DFT results

AgSnY (space group F-43m, #216) by GGA-PBEsol (remark: doubtful) → electron-phonon coupling constant λ 0.082, electrons' mean free path at 300 K 20.42 nm
AgCu4Sr (space group F-43m, #216) by r2SCAN meta-GGA → electron-phonon coupling constant λ 0.439, electrons' mean free path at 300 K 8.324 nm